crystal & symmetry & method & remark & formation energy [eV/atom] \\
\hline
Sc6P2As3Sb & #12 & WC & doubtful: it includes the strain energy of another functional's geometry & -1.40 \\